When Al5PSb4 [R3m] (+1.5% biaxial strain in the (0001) plane) is calculated with PET-MAD-S 1.6+D3(BJ) (machine-learned potential), the strain energy Es is 4.615 meV atom⁻¹ and the average in-plane stress (σxx + σyy)/2 (tensile > 0) is 1.746 GPa.
We ran PET-MAD-S 1.6 (machine-learned potential) on 21R-carborundum (uniaxial strain ∥ [11̄00]: -3%) and found that its strain energy Es is 12.70 meV atom⁻¹ and its applied uniaxial stress (σ > 0 for tension) is -13.18 GPa.
We ran PBEsol on Mg₇S₂Se₂Te₃ [#160] (under biaxial strain of -0.75% in the (112̄0) plane) and found that its strain energy Es is 0.705 meV atom⁻¹ and its average in-plane stress (σxx + σyy)/2 (tensile > 0) is -0.521 GPa.
We ran PET-MAD-S 1.6 (machine-learned potential) on Al₃TaTi₂ [#65] (-3.6% [100] uniaxial strain, lateral dimensions fixed) and found that its strain energy Es is 10.74 meV atom⁻¹ and its applied uniaxial stress (σ > 0 for tension) is -5.953 GPa.
We ran rVV10 on Pt₂S₃Se₃Sn [#156] (under biaxial strain of -2.4% in the (0001) plane) and found that its strain energy Es is 12.96 meV atom⁻¹ and its average in-plane stress (σxx + σyy)/2 (tensile > 0) is -3.994 GPa.
When UCo3 [R-3m] (+4.5% biaxial strain in the (0001) plane, other dimensions held) is calculated with CHGNet 0.3.0 (machine-learned potential), the strain energy Es is 51.22 meV atom⁻¹ and the average in-plane stress (σxx + σyy)/2 (tensile > 0) is 12.23 GPa.
When GaIn₄Sb₅ [#82] (applied [001]–[100] shear of +6.75%) is calculated with CHGNet 0.3.0+D3(BJ) (machine-learned potential), the strain energy Es is -1.998 meV atom⁻¹ and the shear stress τ is -0.114 GPa.
When TiRuAl2 [F-43m] (+2.25% biaxial strain in the (111) plane, other dimensions held) is calculated with MACE-MPA-0 (machine-learned potential), the strain energy Es is 15.91 meV atom⁻¹ and the average in-plane stress (σxx + σyy)/2 (tensile > 0) is 7.179 GPa.
When C₄CrTiV₂ [#160] (under biaxial strain of +1.5% in the (0001) plane) is calculated with GFN1-xTB (tight binding), the strain energy Es is 4.456 meV atom⁻¹ and the average in-plane stress (σxx + σyy)/2 (tensile > 0) is 5.656 GPa.
When GaAl3As2P2 [Pm] (-1.5% uniaxial strain along [010]) is calculated with GFN1-xTB (tight binding), the strain energy Es is 1.445 meV atom⁻¹ and the applied uniaxial stress (σ > 0 for tension) is -1.445 GPa.
We ran PET-OMAD-S+D3(BJ) (machine-learned potential) on scandium thiophosphate (ScPS₄) [#2] (under biaxial strain of -2.25% in the (001) plane, other dimensions fixed) and found that its strain energy Es is 7.272 meV atom⁻¹ and its average in-plane stress (σxx + σyy)/2 (tensile > 0) is -2.783 GPa.
When K2NiF4-type distrontium stannate [#139] (-3% [110] uniaxial strain, lateral dimensions fixed) is calculated with PBEsol, the strain energy Es is 8.957 meV atom⁻¹ and the applied uniaxial stress (σ > 0 for tension) is -6.481 GPa.
We ran PBEsol on Al₂Ga₂NP₃ [#156] (uniaxial strain ∥ [0001]: -1.5%) and found that its strain energy Es is 2.389 meV atom⁻¹ and its applied uniaxial stress (σ > 0 for tension) is -2.821 GPa.
We ran CHGNet 0.3.0 (machine-learned potential) on CoIr₇Ru₄ [#5] (-3.6% [010] uniaxial strain, lateral dimensions fixed) and found that its strain energy Es is 29.64 meV atom⁻¹ and its applied uniaxial stress (σ > 0 for tension) is -19.92 GPa.
We ran r2SCAN on AgCu8 [P-31m] (+1% uniaxial strain along [1-100], other dimensions held) and found that its strain energy Es is 0.752 meV atom⁻¹ and its applied uniaxial stress (σ > 0 for tension) is 2.474 GPa.
When Pb₄S₇Sn₃ [#44] (uniaxial strain ∥ [100]: -4.5%) is calculated with PBEsol, the strain energy Es is 9.754 meV atom⁻¹ and the applied uniaxial stress (σ > 0 for tension) is -2.695 GPa.